Calculations on Fe on the Ga site (site 1 of 2) in AlGa2P3 (space group P3m1, trigonal) (1 of 8 replaced) with DFT (PBEsol) yield a largest single-site spin moment (m_max) of 2.431 μ_B.

With DFT (r2SCAN), we obtain for In substituting for Pb in Pb2ZrTiO6 (space group P4mm) (1 in 6) (remark: doubtful) a largest single-site spin moment (m_max) of 0.166 μ_B.